DFT results

Within r2SCAN+rVV10, beryllium-doped ZrO₂, antipolar orthorhombic phase (Pbca), 3.12% of cation sites doped, 1.56% of oxygen sites vacant as compensation (in-plane lattice fixed to the polar phase's (001) plane at 0% biaxial strain, most stable orientation of this phase, one Zr₃₁BeO₆₃ special quasirandom structure) is found to have a Bader charge of Be (average) of 1.76 e, a Bader charge of Zr (average) of 2.69 e and a Bader charge of O (average) of -1.35 e.